Task: estimate the r²SCAN ΔSCF on r²SCAN+rVV10 geometries result for a surface Co atom (bonded to 9 Co, and to 2 F of the adsorbate; 0.1 Å above the adsorbate-free surface's top heavy atom) beside reacted XeF2 (split into Xe (with no bond to the surface) and 2 × F (on Co)) on pristine cobalt (0001) substrate (adsorbate coverage of 1.19 per nm²) (remark: its lab check passed, but had no case like this; its calibration, in a metal, may not carry over; other products may be lower; about the mean of a spin-split line).
Answer: E_B(Co 2p3/2) (E_F = 0, calibrated to one experimental line) 778.35 eV

Task: estimate the RPBE ΔSCF on r²SCAN+rVV10 geometries result for a surface Co atom (bonded to 7 Si, and to 2 C of the adsorbate; 0.6 Å below the adsorbate-free surface's top heavy atom) beside intact adsorbed C2H2 on bare CoSi2(111), ending in a Si-Co-Si trilayer (coverage 0.91 per nm²) (remark: its lab check passed, but had no case like this; its calibration, in a metal, may not carry over).
Answer: E_B(Co 2p3/2) (E_F = 0, calibrated to one experimental line) 778.56 eV